DFT results

According to PBEsol, tetragonal EuFLiTe in P4/nmm, No. 129 has a volume per atom of 21 Å3/atom.

At the MACE-MPA-0 (machine-learned potential) level, trigonal K6OS2 in P-3m1, No. 164 shows a volume per atom of 28 Å3/atom.